Computed values

We ran rev-vdW-DF2 on CuPdLa2Ge2 in P-6m2 (at 6 GPa) (remark: without LO-TO splitting) and found that its highest phonon wavenumber at q = 0 (without LO–TO splitting) is 239 1/cm. When ordered Mg0.25Zn0.75S0.75Se0.25 in Amm2 is calculated with DFT-PBEsol (remark: without LO-TO splitting), the highest phonon wavenumber at q = 0 (without LO–TO splitting) is 354 1/cm. We ran DFT-PBEsol on ordered Pb2AsCl0.5Br0.5 in P2/m (remark: without LO-TO splitting) and found that its highest phonon wavenumber at q = 0 (without LO–TO splitting) is 164 1/cm. We ran MACE-MPA-0+D3(BJ) (machine-learned potential) on TaHfScO6 in P4_2nm (remark: without LO-TO splitting) and found that its highest phonon wavenumber at q = 0 (without LO–TO splitting) is 812 1/cm. When ordered Ga0.6Al0.4P0.4Sb0.6 in R3m ((0001) plane strained biaxially by -0.5%) is calculated with PET-OMAD-S (machine-learned potential) (remark: without LO-TO splitting), the highest phonon wavenumber at q = 0 (without LO–TO splitting) is 371 1/cm. We ran DFT-PBEsol on GdKTe2 in R-3m (under uniaxial strain of -0.8% in the [0001] direction) (remark: without LO-TO splitting) and found that its highest phonon wavenumber at q = 0 (without LO–TO splitting) is 145 1/cm. We ran rVV10 on NbWSe4 in P2/m (remark: without LO-TO splitting) and found that its highest phonon wavenumber at q = 0 (without LO–TO splitting) is 290 1/cm. We ran PET-OMAD-S (machine-learned potential) on In2CuAsS2 in I-4m2 (remark: without LO-TO splitting) and found that its highest phonon wavenumber at q = 0 (without LO–TO splitting) is 298 1/cm.